* MgSc2NbN4 (space group No. 65), Hf as a dilute alloying solute: DFT-r2SCAN dissolution energy of hafnium -3.77 eV, enthalpy of dissolution per Hf atom at saturation -0.24 eV, volume change per Hf solute atom 3.0 Å³